- rhombohedral LaGaO3 [R-3c], at 15 GPa: r²SCAN lowest q = 0 optical phonon frequency ν_opt (minus sign if imaginary) 40.74 cm-1, direction-averaged lattice contribution to the thermal conductivity at room temperature 4.868 W/m-K, κ_ph(300 K) perpendicular to the c axis 4.320 W/m-K, c-axis lattice thermal conductivity at room temperature 5.963 W/m-K, average lattice thermal conductivity of the isotopically pure crystal at room temperature 4.886 W/m-K
- Cu₃K₃P₂ [R3̄m]: r2SCAN+D4 lowest q = 0 optical phonon frequency ν_opt (minus sign if imaginary) 83.68 cm-1, mean electronic dielectric constant ε_∞ 6.896, mean long-wavelength refractive index 2.626
- Cs2MgC2O6 [R-3m]: PET-OMAD-S+D3(BJ) (machine-learned potential) (remark: doubtful: it relaxed to a cell whose proportions differ from the given one's by over 8%) lowest q = 0 optical phonon frequency ν_opt (minus sign if imaginary) 67.72 cm-1
- SrSnV2O8 [P-3m1]: r²SCAN lowest q = 0 optical phonon frequency ν_opt (minus sign if imaginary) -44.75 cm-1, mean electronic dielectric constant ε_∞ 3.434, mean long-wavelength refractive index 1.853, n_e − n_o -0.064